crystal & space group & method & spectral width of the hyperbolic regime [eV] & absorptive part ε$_{2}$ of the interband dielectric function averaged from 800 to 2500 nm \\
\hline
BiGa$_{3}$In$_{2}$ & #12 & DFT (r2SCAN) & 0.00 & 70 \\